DFT results

Formula & System & Functional & Remark & Electron Schottky barrier height with polarization pointing away from the interface [eV] & φ$_{Bn}$ at the interface where P points from the film into the electrode [eV] & Hole barrier Φ$_{h}$ at the interface with negative bound polarization charge [eV] & p-type SBH (polarization into the interface) [eV] \\
\hline
short-circuited Re(0001)/HfO$_{2}$(001)/Re(0001) capacitor with a polar Pca2_1 film & 8 cation planes thick, hcp Re strained to fit the film, abrupt single-domain model, polarization counted from cubic fluorite & RPBE on r2SCAN+rVV10 geometries & the same calculation in HSE06 missed its lab check; the electrode is strained by up to 5.3% & 1.36 & 2.64 & 3.28 & 2.00 \\